Simulation summary

At the PBEsol + transition-state theory with r2SCAN vibrations level, orthorhombic Cu3Al (Pmmn, no. 59) (0.2 at.% excess Al, with the a axis shorter than b) (remark: the same calculation in r2SCAN missed its lab check on diffusion in compounds; leaves out a mechanism that could be faster; a lower path may exist) shows an E_a of the net-transport (non-tracer) diffusivity of Al along a at 300 °C of 1.74 eV, a log₁₀(D_a / cm² s⁻¹) for net Al transport at 100 °C (non-tracer) of -27.9, a log₁₀(D_a / cm² s⁻¹) for net Al transport at 300 °C (non-tracer) of -19.7 and a log₁₀(D_a / cm² s⁻¹) for net Al transport at 400 °C (non-tracer) of -17.4.